First-principles data

## MnVSb2O8 (010) in Cmmm, 9.8 Å slab
PBEsol results
work function: 5.61 eV

## Mn3Co2 (110) in C2/m, 8.8 Å slab
SG4 results
remark: doubtful
work function: 4.29 eV

## LaZn2GaGe (100) in Imm2, 8.5 Å slab
PBEsol results
work function: 4.01 eV

## BaPt4Si4, (100) thin film, roughly 13 angstroms thick, using the ordered phase's crystallographic axes, outermost platinum atoms replaced by copper
LDA results
work function: 4.08 eV